First-principles data

Task: estimate the r2SCAN result for Pd2KGe (#194).
Answer: Wulff-averaged surface energy 0.67 J m-2, area fraction of the dominant facet family in the Wulff shape 34 %, Wulff shape flatness 1.65, crystal elongation from the Wulff construction 1, sphericity of the Wulff shape 0.91 and ΔE_f (5 nm particle) -0.228 eV atom⁻¹

Task: estimate the r²SCAN+rVV10 result for GaAcYN3 (#15).
Answer: total magnetic moment per atom 0.0 Bohr magnetons per atom

Q: What does PBEsol give for NiWTi2 (#225)?
A: The total magnetic moment per atom is 0.0 Bohr magnetons per atom.

Q: What does r²SCAN+U give for Be4CuO5(102) surface (#131)?
A: The electron work function is 5.8 eV.

Task: estimate the r²SCAN+U result for Mn8Sr16O29 (#1).
Answer: ΔE_f -2.8 eV atom⁻¹

Task: estimate the r2SCAN result for CoPSe (#61).
Answer: ΔE_f -0.5 eV atom⁻¹

Task: estimate the r2SCAN result for Au11PdZr33C30 (#147).
Answer: atomic volume 14 Å^3/atom

Task: estimate the r2SCAN result for the (101) surface of HfMnSi (Pnma) (remark: on (101), with the saddle 0.58 eV below the gas).
Answer: kinetic barrier to dissociative adsorption of NH3 gas with the r2SCAN meta-GGA 0.00 eV

Task: estimate the r²SCAN+rVV10 result for Ir4KSb12 (#204).
Answer: ΔE_f -0.4 eV atom⁻¹

Q: What does r²SCAN+rVV10 give for KGdO2 (R-3m)?
A: The atomic volume is 16 Å^3/atom.

Q: What does LDA give for NbTaTiC3 (#44)?
A: The ΔE_f is -0.8 eV atom⁻¹.

Task: estimate the G0W0@r²SCAN result for Cd2Ca3O5 (#12).
Answer: calculated smallest vertical QP gap minus fundamental QP gap (G₀W₀ without e–h interaction) 0.30 eV

Q: What does RPBE give for Ru2Ca2SrO7(100) surface (#36)?
A: The ΔE_H (RPBE) is -0.30 eV, the RPBE adsorption energy of OH is 0.12 eV and the RPBE-calculated ΔE_ads(H) − ΔE_ads(OH) is -0.43 eV.

Q: What does G0W0@r²SCAN give for SnMoO4F2 (P-1)?
A: The calculated G0W0 band gap is 4.98 eV.

Task: estimate the r2SCAN result for Bi16AgLu15O48 (#1).
Answer: crystal density 9.24 g/cm^3, energy relative to the most stable decomposition products 53 meV atom⁻¹ and atomisation energy per atom 5.41 eV atom⁻¹

Task: estimate the PBEsol result for V2Ta3AgO13 (#167).
Answer: atomic volume 12 Å^3/atom

Task: estimate the LDA result for Ni3Co3GeP2 (#189).
Answer: ΔE_f -0.5 eV atom⁻¹

Task: estimate the r2SCAN result for a neutral Ga vacancy in V3Ga2N2 (P-6m2) (Ga-rich).
Answer: E_f 1.9 eV

Q: What does HSE06 give for SrLa23V7O48C (#6)?
A: The calculated bandgap is 2.6 eV.

Q: What does r²SCAN+rVV10 give for the (107) surface of AgI (I4/mmm) (remark: perhaps lowered by a distortion)?
A: The E_surf is 0.2 J m-2.

Task: estimate the r2SCAN result for Cs4NaGeWO3F9 (#160).
Answer: total magnetic moment per atom 0.0 Bohr magnetons per atom

Task: estimate the r²SCAN+rVV10 result for the neutral point defect V_Ag in AgBa2P (#225) (Ag-rich limit).
Answer: E_f 0.0 eV

Q: What does r2SCAN give for MoScN2(10-10) surface (#194)?
A: The electron work function is 3.7 eV.

Task: estimate the r²SCAN+rVV10 result for BeHg4Se5 (#82).
Answer: ΔE_f -0.4 eV atom⁻¹